First-principles data

transition-state theory on r2SCAN+rVV10 (no better than guessing on published processes) predicts that the initial uptake of bis(cyclopentadienyl)cobalt after the inhibitor bis(dimethylamino)dimethylsilane (100 Pa; a layer with a one-molecule gap in each cell wherever it stays) on bare Cu(111) surface relative to amorphous SiO2 with 4.1 OH nm⁻² (precursor partial pressure 10 Pa) (remark: this method missed its lab check on sticking probabilities; first steps on ideal surfaces, not a film's selectivity; one patch of a glass that a learned potential made; the slab has a lower form; this approach missed its lab check on selectivity; uptake on Cu(111) may be too high; uptake on SiO2 is rough) has a log10(R_Cu(111)/R_SiO2) for uptake at 150 °C of 10.9, a log10(R_Cu(111)/R_SiO2) for uptake at 250 °C of 8.8 and a log10(R_Cu(111)/R_SiO2) for uptake at 350 °C of 7.3.